DFT results

Within r²SCAN+rVV10, monoclinic C₁₈H₂₀ (space group P2₁/c) is found to have an energy spacing of the two uppermost valence bands of 0.00 eV.